AuScSTe (R3m), on the lattice of AuAlSTe by PBE+D3(BJ) (remark: doubtful) => average DOS within approximately ±0.2 eV of the Fermi level 0.071 states/eV per atom
L12 Au3Ni (Pm-3m) by r²SCAN (remark: doubtful) => average DOS within approximately ±0.2 eV of the Fermi level 0.578 states/eV per atom
MoHfN₂ (P-3m1) by revTPSS => average DOS within approximately ±0.2 eV of the Fermi level 0.280 states/eV per atom, mean Fermi speed 3.914 10⁵ m/s
YSe (Fm-3m), keeping the YTe lattice by r²SCAN => average DOS within approximately ±0.2 eV of the Fermi level 0.664 states/eV per atom, mean Fermi speed 6.686 10⁵ m/s
NiPtV (Pmmm), (001) in-plane biaxial strain of -3% by DFT-LDA => average DOS within approximately ±0.2 eV of the Fermi level 0.742 states/eV per atom
RuPbPAs (P3m1) by WC => average DOS within approximately ±0.2 eV of the Fermi level 0.555 states/eV per atom, mean Fermi speed 5.167 10⁵ m/s
Cd2SSe (P4/mmm), +2% biaxial strain in the (001) plane, other dimensions held by WC (remark: doubtful) => average DOS within approximately ±0.2 eV of the Fermi level 0.122 states/eV per atom
In₃PSb₂ (I4/mmm) by DFT-LDA => average DOS within approximately ±0.2 eV of the Fermi level 0.562 states/eV per atom
Pt₇Ir (Cmmm), (001) in-plane biaxial strain of -0.5% by GGA-PBE => average DOS within approximately ±0.2 eV of the Fermi level 1.622 states/eV per atom
CuSr₂O₃ (Immm) by AM05 => average DOS within approximately ±0.2 eV of the Fermi level 0.115 states/eV per atom
Ti4NbN5 (C2/m), +0.75% biaxial strain in the (100) plane by optB88-vdW => average DOS within approximately ±0.2 eV of the Fermi level 0.446 states/eV per atom
rock-salt ZnTe by WC => average DOS within approximately ±0.2 eV of the Fermi level 0.490 states/eV per atom, mean Fermi speed 6.746 10⁵ m/s
Al₂PtIr (P4/mmm) by GGA-PBEsol => average DOS within approximately ±0.2 eV of the Fermi level 0.238 states/eV per atom, mean Fermi speed 8.643 10⁵ m/s
Mo₂N (R-3m), ε_biax = -2.25% in the (0001) plane, all other strains zero by GGA-PBE => average DOS within approximately ±0.2 eV of the Fermi level 0.553 states/eV per atom, mean Fermi speed 4.145 10⁵ m/s, strain energy per atom 28.51 meV/atom, average in-plane stress (tensile positive) -17.50 GPa
VMoB4 (Pmmm) by GGA-PBE => average DOS within approximately ±0.2 eV of the Fermi level 0.430 states/eV per atom
TaZr3N4 (R-3m) by r2SCAN+rVV10 => average DOS within approximately ±0.2 eV of the Fermi level 0.339 states/eV per atom
PdTe (R-3m) by PBE+D3(BJ) => average DOS within approximately ±0.2 eV of the Fermi level 0.522 states/eV per atom, mean Fermi speed 7.784 10⁵ m/s
ZrTi3NbN5 (I4mm), +3% biaxial strain in the (001) plane, other dimensions held by PW91 => average DOS within approximately ±0.2 eV of the Fermi level 0.479 states/eV per atom
1T-PtSe₂ (P-3m1), (0001) in-plane biaxial strain of -3% by MS2 => average DOS within approximately ±0.2 eV of the Fermi level 0.176 states/eV per atom, mean Fermi speed 4.134 10⁵ m/s
PdCd3 (Pm-3m) by GGA-PBEsol => average DOS within approximately ±0.2 eV of the Fermi level 0.305 states/eV per atom, mean Fermi speed 12.19 10⁵ m/s
RbI₃ (I4/mmm) by r²SCAN (remark: doubtful) => average DOS within approximately ±0.2 eV of the Fermi level 0.724 states/eV per atom
La₈Te (P-62m), (11-20) in-plane biaxial strain of +1.5% by rev-vdW-DF2 => average DOS within approximately ±0.2 eV of the Fermi level 1.407 states/eV per atom
AgAu2In3 (P3m1) by RPBE => average DOS within approximately ±0.2 eV of the Fermi level 0.425 states/eV per atom
NbTiPb₂O₆ (P4/mmm) by MS2 => average DOS within approximately ±0.2 eV of the Fermi level 0.248 states/eV per atom, spin polarization ratio near the Fermi energy 26.02 %, highest spin magnetic moment among all atomic sites 0.390 Bohr magnetons
HgBr (Fm-3m) by r2SCAN+D3(BJ) => average DOS within approximately ±0.2 eV of the Fermi level 0.557 states/eV per atom, mean Fermi speed 6.531 10⁵ m/s, ΔE relative to I4/mmm 299.6 meV/atom
SnAgF₆ (P-1), (001) in-plane biaxial strain of +3% by DFT-LDA => average DOS within approximately ±0.2 eV of the Fermi level 0.654 states/eV per atom, strain energy per atom 1.039 meV/atom, average in-plane stress (tensile positive) 0.788 GPa
ZrTa3Si4 (Pmm2) by PW91 => average DOS within approximately ±0.2 eV of the Fermi level 0.472 states/eV per atom
MoTaSe₄, two-dimensional structure, biaxially strained in plane by -1.2% by GGA-PBEsol => average DOS within approximately ±0.2 eV of the Fermi level 0.631 states/eV per atom, strain energy per atom 3.812 meV/atom, mean in-plane 2D stress (positive = tensile) -1.448 N/m
PbSiGe2 (R3m), -3% uniaxial strain along [1-100] by optB88-vdW => average DOS within approximately ±0.2 eV of the Fermi level 0.155 states/eV per atom, mean Fermi speed 6.469 10⁵ m/s
Nb₃Ti₂CN₄ (Immm), (010) in-plane biaxial strain of -1.2% by GGA-PBEsol => average DOS within approximately ±0.2 eV of the Fermi level 0.418 states/eV per atom, average in-plane stress (tensile positive) -10.00 GPa
Ga₂Fe₆C (P4/mmm), (100) in-plane biaxial strain of -3.6% by GGA-PBEsol => average DOS within approximately ±0.2 eV of the Fermi level 0.829 states/eV per atom, spin polarization ratio near the Fermi energy -49.93 %, highest spin magnetic moment among all atomic sites 2.129 Bohr magnetons, average in-plane stress (tensile positive) -16.94 GPa
HfW₂Si₆ (C2/m) by GGA-PBEsol => average DOS within approximately ±0.2 eV of the Fermi level 0.214 states/eV per atom